Compound; Space group; Theory; Mean electron mass [m_e]
POF; P21, No. 4; GLLB-SC; 1.62
C6F4S4; P21/c, No. 14; HSE06+D3(BJ); 1.31